DFT results

At the PBEsol level, As$_4$Cu$_2$Mg$_2$Sr$_3$ [P$\bar{3}$m1, no. 164] shows a θ$_D$^el of 339.3 K.
According to PBEsol, AgCuPtZn [P4mm, no. 99] has a θ$_D$^el of 272.9 K.
According to HSE06, InSnZr$_2$ [P4/mmm, no. 123] has a θ$_D$^el of 241.0 K.
At the PET-MAD-S 1.6 (machine-learned potential) level, ordered Ga$_{0.6}$Al$_{0.4}$As$_{0.8}$Sb$_{0.2}$ [Cm, no. 8] shows a θ$_D$^el of 322.2 K.
At the MACE-MPA-0 (machine-learned potential) level, BGa$_2$InSb$_4$ [Pm, no. 6] shows a θ$_D$^el of 208.5 K.
At the PBEsol level, YInOSe2 [P4/nmm] shows a θ$_D$^el of 283.9 K.
At the PBEsol level, ordered AgAlS$_{1.5}$Te$_{0.5}$ [C2, no. 5] shows a θ$_D$^el of 242.1 K.
According to SevenNet-l3i5 (machine-learned potential), Cs2OsO2F4 [C2/m] has a θ$_D$^el of 148.0 K.
At the PET-OMAD-S (machine-learned potential) level, ordered K$_{0.25}$Na$_{0.25}$Li$_{0.5}$BeSb$_{0.75}$P$_{0.25}$ [Cm, no. 8] shows a θ$_D$^el of 320.9 K.
According to SevenNet-l3i5 (machine-learned potential), In2Al2As3Sb [Cm] has a θ$_D$^el of 241.8 K.
According to HSE06, BaPd$_2$ [P6/mmm, no. 191] has a θ$_D$^el of 171.8 K.
At the PBEsol level, Cl$_6$InLaLiNa [R3, no. 146] shows a θ$_D$^el of 148.9 K.
According to SevenNet-l3i5 (machine-learned potential), AgAuBa$_2$O$_4$ [C2/m, no. 12] has a θ$_D$^el of 223.9 K.
At the HSE06 level, GaGeSb [P-3m1] shows a θ$_D$^el of 287.9 K.
At the PBEsol level, GaHfNbTi [P4mm, no. 99] shows a θ$_D$^el of 291.5 K.
At the PBEsol level, Nb2Ti2CN3 [Pm] shows a θ$_D$^el of 749.1 K.